Computed values

SiH2F* dissociation to SiH2* + F* at the (0001) surface of ruthenium by harmonic transition-state theory on RPBE//rev-vdW-DF2 => log10 of the rate constant of the forward reaction in s⁻¹ at 200 °C -3.4, log10 of the rate constant of the forward reaction in s⁻¹ at 300 °C -0.6, log10 of the rate constant of the forward reaction in s⁻¹ at 400 °C 1.4, log10 of the backward rate constant in site⁻¹ s⁻¹ at 300 °C and unit coverages 9.8
loss of the CH3N(CH3)CH2CHN(CH3)CH3 ligand from Co(CH3N(CH3)CH2CHN(CH3)CH3)* to give Co* + CH3N(CH3)CH2CHN(CH3)CH3* on the Si termination of CoSi2(111) by harmonic transition-state theory on RPBE//rev-vdW-DF2 => log10 of the rate constant of the forward reaction in s⁻¹ at 200 °C 5.1, log10 of the rate constant of the forward reaction in s⁻¹ at 300 °C 6.6, log10 of the rate constant of the forward reaction in s⁻¹ at 400 °C 7.7, log10 of the backward rate constant in site⁻¹ s⁻¹ at 300 °C and unit coverages 11.9
hydroxylated α-cristobalite SiO2(101) (single silanols, 4.9 OH/nm²), band of the symmetric C-H stretch of CH2 bonded to C and Si (one mode per cell) at the reacting site after the step O-H* + Si(nPr)Cl3 → O-Si(nPr)Cl2* + HCl, cell area 1.6 nm² by PBEsol (remark: not checked against measurements; the product may have lower forms; rough, from few k-points) => sum of the two in-plane components of the infrared intensity per cell 1.6 km/mol
interstitial hydrogen in amorphous gallium zinc oxide (Ga:Zn = 1:2), average of all samples by HSE06 (relaxed in HSE06) (remark: a learned potential made the glass; not checked against measurements; the RPA puts such levels lower in energy) => charge transition level ε(+1/-1) below the CBM using the lowest-energy site of each charge state (-1 state restricted to the hydride) -0.40 eV, energy of the conduction band minimum relative to the (+1/-1) transition level, between each charge state's most favourable site -0.36 eV
fluorinated (-111) facet of m-HfO2 (θ_F = 18.3 nm⁻²), N atom (bonded to 2 C and Hf; one of 2 alike) of intact adsorbed Hf(NMe2)4, coverage = 0.76/nm2 by r²SCAN on r²SCAN+rVV10 geometries (remark: the surface is metastable, as it has a lower form; a bond of the surface opens) => ground-state q_Bader(N) -1.30 e, atoms-in-molecules (AIM) charge on N with the core vacancy present and its charge counted -1.19 e, adsorbate's uptake of Bader electrons in response to core ionisation (overstates the charge transfer) 0.13, full span of initial-state N 1s XPS shifts within the set of like atoms (highest − lowest) 0.26 eV
splitting of surface-bound HCl into adsorbed chlorine and hydrogen atoms on Ir(111) by rev-vdW-DF2 (remark: not checked against measurements) => reaction energy relative to isolated adsorbed species, without coadsorbate interactions -1.17 eV
aqueous cleavage of the Si-As bond of SiH2(OH)-AsH2 (a cluster model of arsenic-doped silicon) by OH⁻, extra explicit waters: 3, etchant: 1 M, mechanism: associative by LC-ωPBE-D3(BJ)/SMD//B3LYP-D4 (remark: this method missed its lab check) => ΔG of the reactant complex vs. separated reactants (25 °C) -8.7 kJ mol⁻¹, Gibbs free energy difference ΔG at 25 °C of transition state 1 (Si-O formation accompanied by H transfer) with respect to the sum of the isolated reactants 45.6 kJ mol⁻¹, ΔG of the first intermediate (adduct) vs. separated reactants at 25 °C 7.8 kJ mol⁻¹, Gibbs free energy of the second intermediate (bond cleaved, new group on the central atom) relative to the separated reactants at 25 °C -26.3 kJ mol⁻¹, free energy of the H-transfer transition state TS3 relative to the isolated reactants at 25 °C -8.5 kJ mol⁻¹, Gibbs free energy of the product complex relative to the separated reactants at 25 °C -65.6 kJ mol⁻¹
a-HfO2/ML-MoS2, Hf atom (bonded to 5 O at 1.93 to 2.13 Å; 2.6 Å from the defect's centre; 2.2 Å into the amorphous HfO2 from the interface) at an O vacancy (charge +2; 2.1 Å into the amorphous HfO2 from the interface) in a stack by HSE06 ΔSCF on HSE06+D3(BJ) geometries (remark: atoms' shifts narrowly missed their lab check; one small model of the interface; the frozen core made Hf's shifts 21% too large in test molecules) => core-level shift (CLS) of Hf 4f from its mean binding energy inside the pristine (defect-free) amorphous HfO2 0.22 eV